Calculated properties

anatase-structured TiO₂, (100) film at -1% biaxial strain, space group Imma / DFT (LDA) (remark: not checked against measurements) / strain energy with respect to the stress-free structure 6.8 meV per formula unit / mean in-plane stress σ_∥ (tension positive) -3.4 GPa